When MgHfZn (P4/nmm) is calculated with MACE-MPA-0 (machine-learned potential) (remark: doubtful: it relaxed to a cell whose proportions differ from the given one's by over 8%), the lowest optical phonon at the zone centre (negative if imaginary) is 76.61 cm⁻¹.
We ran rev-vdW-DF2 on TiRu<sub>2</sub>CN<sub>2</sub> (Cm) (remark: doubtful: it includes the strain energy of another functional's geometry) and found that its formation energy is -0.24 eV per atom.
When TaRhSn (F-43m) is calculated with PBEsol0, the theoretical smallest direct gap is 2.777 eV.
We ran DFT (PBEsol) on FeIr2Rh (I-4m2) and found that its bulk modulus is 284 GPa.
We ran PET-OMAD-S (machine-learned potential) on CaPN (P2<sub>1</sub>/m) and found that its bulk modulus is 74 GPa.
When CsRbS (P6<sub>3</sub>/mmc) is calculated with TASK, the mean electron effective mass is 0.52 electron masses.
We ran r²SCAN+SOC on NbZrTa<sub>2</sub>Ge<sub>2</sub> (I4mm) and found that its formation energy is -0.56 eV per atom.
We ran DFT (PBEsol) on TiTaWRu3 (P3m1) and found that its theoretical band gap is 0.00 eV.
We ran evGW0@r²SCAN on SrZrO3 (Pnma) (+1% biaxial strain in the (001) plane) and found that its theoretical smallest direct gap is 5.641 eV.
We ran PET-OMAD-S+D3(BJ) (machine-learned potential) on magnesium orthostannate (Mg<sub>2</sub>SnO<sub>4</sub>) (Pbam) and found that its mean lattice thermal conductivity at 300 K is 10.36 W/(m K) and its mean lattice thermal conductivity at 300 K with a single isotope of each element is 10.57 W/(m K).
When AuGeAs (C2) is calculated with r2SCAN meta-GGA, the lattice constant a is 7.504 Å, the lattice constant b is 6.270 Å, the lattice constant c is 6.340 Å, the density is 8.768 g/cm³, the mean distance to the nearest neighbour is 2.466 Å and the mean distance from Ge to its 4 nearest neighbours is 2.477 Å.
When CuAl<sub>5</sub> (Pmmm) is calculated with HSE06 hybrid DFT, the volume is 15.5 Å³ per atom.